* AgInSe2O8 (space group C2/m, #12): DFT-r2SCAN atomic volume 14.6 Å^3/atom
* Nb2SiSb3 (space group P-4m2, #115): r2SCAN-L atomic volume 20.5 Å^3/atom
* GeSi7 (space group Pmm2), +2% uniaxial strain along [001]: DFT-PBEsol atomic volume 20.5 Å^3/atom
* Ta4ZrNbC2N4 (space group Cm, #8): MACE-MPA-0 (machine-learned potential) atomic volume 12.0 Å^3/atom